Computed values

Formula  Space group  Case  Functional  Remark  Result
aqueous conversion of [Au(C3H2O4)(OH)(H2O)] (square planar, singlet, ligand bound by 2 carboxyl O) to [Au(C3H3O4)(OH)2(H2O)] (square planar, singlet, ligand bound by 1 carboxyl O, protonated at carboxyl O)  -  balanced by liquid water; ligand, in any protonation state: malonate  r2SCAN-D4/SMD//B3LYP-D4 with no outer waters  not checked against measurements  standard free energy change ΔG° at 25 °C 4.4 kJ mol⁻¹
β-gallium sesquioxide  C2/m  complex formed by the Ga vacancy and a Sn substitutional on Ga (V_Ga–Sn_Ga), charge 0, spin 1, on the Ga site with 4 O at a mean 1.84 Å and the Ga site with 4 O at a mean 1.84 Å, about C2h symmetry  PBEsol on HSE06 geometries  -  total net spin on gallium atoms -0.03 electrons; total net spin on oxygen atoms 2.03 electrons; total net spin on tin atoms 0.00 electrons
In(CH3)3 on bare Au(111)  -  molecular adsorbate, areal density 0.86 nm⁻²  rev-vdW-DF2  the same calculation in r2SCAN+rVV10 missed its lab check; the real surface's reconstruction is left out; at best metastable, as a reacted form is lower in r2SCAN+rVV10  E_ads (negative for stable adsorption) -0.79 eV
the reaction CH* → C* + H* on Al/Ru-terminated RuAl(110)  -  -  r2SCAN+rVV10//rev-vdW-DF2  not checked against measurements; the slab's lower magnetic state isn't used  reaction energy E_rxn, non-interacting separate adsorbates -0.11 eV
amorphous Si44O66 (SiOₓ, x = 1.5)  -  reaction Si-O + HCl → Si-Cl + H-O of one molecule with one Si-O bond, at one 1.66 Å bond picked for a low transition state, with the attacked Si bonded to 3 O and 1 Si, and the leaving O to 2 Si at an angle of 121° to the bond, before the molecule comes  r2SCAN+rVV10  the glass is a bond-switching model  Bader effective charge of the Si being attacked 2.34 e; Bader charge q(O) of the leaving atom -1.63 e
a-InGaO (In:Ga = 1:1)  -  O atom (bonded to 4 In; 2.73 Å from the defect) at an O vacancy with one H 2.5 Å away (charge -1; as H on metal; the missing O was bonded to 3 In; the metals nearest to the vacant site are In at 1.6 Å, In at 1.9 Å, In at 2.2 Å, Ga at 3.2 Å and In at 3.5 Å)  r²SCAN  such values missed their lab check; a learned potential made the glass; metals trap two of the electrons, and in HSE06 such forms are almost never as stable as charge +1  C_Q(¹⁷O) -2.86 MHz; asymmetry ηQ of the quadrupole coupling tensor 0.48
HfZrO4  Pc  Sc on Hf's site next to a vacancy of O, polar orthorhombic phase, Hf and Zr in alternate (001) planes, charge 0, spin 1/2, on the O site with 2 Hf and 1 Zr at a mean 2.11 Å, about C1 symmetry, nucleus: Sc with 6 O at 2.11 to 2.29 Å, part of the defect, 3.91 Å from the atom with the most spin  r2SCAN on HSE06 geometries  transition-metal guests' couplings missed their lab check  a_iso(⁴⁵Sc) 103 MHz; ⁴⁵Sc dipolar hyperfine coupling constant T (A∥ = a_iso + 2T) 12.7 MHz
amorphous In-Ga-Zn-O (In:Ga:Zn = 5:1:3)  -  In atom (bonded to 5 O; 3.57 Å from the defect) at interstitial H (charge -1; as a hydroxyl; nearest metals Zn at 2.6 Å, In at 2.6 Å, Ga at 2.6 Å, Zn at 2.6 Å and Ga at 2.7 Å)  r²SCAN  not checked against measurements; a learned potential made the glass; it may ionize in a larger cell; metals trap two of the electrons, and in HSE06 such forms are almost never as stable as charge +1; includes a lasting rearrangement of the glass; without the cell's charged background, about 0.2 eV higher per unit of positive charge; with the core hole its sign may differ  In 1s BE shift (initial state only) vs. mean In BE of the defect-free film 0.45 eV; initial-state ΔBE(In 1s) vs. the same atom without the defect 0.11 eV